{"compound": "K2TiSi3O9", "space_group": "P63/m, hexagonal", "method": "HSE06", "static dielectric constant ε0": 10.8}